{"formula": "zinc-blende hafnium carbide", "case": "(110) slab, slab thickness = 5.4 Å", "xc": "DFT (PBEsol)", "electron work function [eV]": 3.44, "lab value": "HfC (Fm-3m): work function 3.4 eV"}
{"formula": "trigonal tellurium", "case": "(0001) slab, slab thickness = 9.9 Å", "xc": "DFT (PBE)", "electron work function [eV]": 4.58, "lab value": "Te (P3121): work function 4.7 eV (contact potential)"}
{"formula": "MoReS2Te2", "sg": "Imm2, no. 44", "case": "(110) slab, slab thickness = 5.0 Å", "xc": "DFT (PBEsol)", "electron work function [eV]": 4.77}
{"formula": "RuO2 (ruthenium dioxide)", "sg": "I4_1/amd, no. 141", "case": "(110) slab, slab thickness = 4.0 Å", "xc": "DFT (PBEsol)", "electron work function [eV]": 4.62, "lab value": "RuO2 (P42/mnm): work function 5 eV"}
{"formula": "epsilon-Au3In", "case": "(100) slab, slab thickness = 9.4 Å", "xc": "DFT-LDA", "electron work function [eV]": 5.19}
{"formula": "D019 Ti3Ga", "sg": "P6_3/mmc, no. 194", "case": "(0001) slab, slab thickness = 20.7 Å", "xc": "DFT-LDA", "electron work function [eV]": 4.38}
{"formula": "CuSn4", "sg": "Ccce, no. 68", "case": "(110) slab, slab thickness = 11.1 Å", "xc": "rev-vdW-DF2", "electron work function [eV]": 4.34}
{"formula": "AgAl3", "sg": "P-6m2, no. 187", "case": "(11-20) slab, slab thickness = 13.0 Å", "xc": "DFT (PBE)", "electron work function [eV]": 4.24}
{"formula": "CuGaO2 (copper gallium oxide)", "case": "2D slab", "xc": "DFT-LDA", "remark": "doubtful", "electron work function [eV]": 4.77}
{"formula": "YB6 (yttrium hexaboride)", "sg": "Pm-3m, no. 221", "case": "(111) slab, slab thickness = 7.0 Å", "xc": "r2SCAN meta-GGA", "electron work function [eV]": 4.69, "lab value": "YB6 (Pm-3m): work function 2.2 eV"}
{"formula": "PTaC2", "sg": "P3m1, no. 156", "case": "2D slab, 2 ML", "xc": "r2SCAN meta-GGA", "remark": "doubtful", "electron work function [eV]": 5.93}
{"formula": "TiMo", "sg": "Cmmm, no. 65", "case": "(010) slab, slab thickness = 7.0 Å", "xc": "r2SCAN+SOC", "electron work function [eV]": 4.76}
{"formula": "HfPdSi", "sg": "Pnma, no. 62", "case": "(001) slab, slab thickness = 3.8 Å", "xc": "r2SCAN meta-GGA", "electron work function [eV]": 3.56}
{"formula": "hexagonal-diamond germanium", "case": "(0001) slab, 16.5 Å layer with hydrogen surface passivation", "xc": "vdW-DF-cx", "electron work function [eV]": 4.21}
{"formula": "NbWS2Se2", "sg": "Cm", "case": "sheet, 1 layer", "xc": "optB88-vdW", "remark": "doubtful", "electron work function [eV]": 6.00}
{"formula": "HfSnS2Se2", "case": "2D slab", "xc": "DFT (PBEsol)", "electron work function [eV]": 6.12}